Calculated properties

Q: What does r2SCAN meta-GGA give for HoMnSi in Pnma (remark: 4f moments left out)?
A: The net spin moment is 0.00 μB per atom.

Task: estimate the HSE06 hybrid DFT result for Zn2As2O7 (zinc pyroarsenate) in Fd-3m.
Answer: net spin moment 0.00 μB per atom

Task: estimate the r2SCAN meta-GGA result for NiSnSb in Pmn21.
Answer: net spin moment 0.00 μB per atom

Q: What does r2SCAN meta-GGA give for SrCo2H6 in Pmma?
A: The net spin moment is 0.00 μB per atom.